At the r²SCAN+rVV10 level, the reaction SbH3(g) → SbH2* + H* (dissociative adsorption; SbH2 goes to the Sn atom and H to the Ge atom) at the two atoms of one dimer (bare Ge and bare Sn) on Ge(001)-(2×1):H surface, apart from the reacting sites (2.56 nm² supercell) shows a d(Sb–Sn) at the TS (bond formed) of 3.57 angstrom, a d(H–Ge) at the TS (bond formed) of 1.62 angstrom, a transition-state interatomic distance of the Sb–H bond broken in the reaction of 2.24 angstrom and a lower bound on the imaginary frequency of the transition state of 200 cm^-1.